First-principles data

PET-OMat-S (machine-learned potential) gives the (110) surface of TiRuCoGe (F-43m) (4.2 Å film) a surface energy σ of 1.7 J m⁻². vdW-DF2 gives Mg2PdSn2(001) (I4_1/amd, tetragonal) (thickness t = 19.6 Å) (remark: doubtful: it includes the strain energy of another functional's geometry) a surface energy σ of 0.3 J m⁻².